{"compound": "monolayer boron phosphide on a polar monolayer of α-In2Se3-type Ga2S3", "system": "2×2 on √3×√3 cells, rotated by 30°, the polar layer strained to fit, the polar layer's dipole away from boron phosphide, which lies on its sixfold side", "method": "optB86b-vdW", "remark": "not checked against measurements; rough, as the gap is nearly or fully closed", "valence band edge of boron phosphide relative to the vacuum below the polar layer [eV]": -4.281}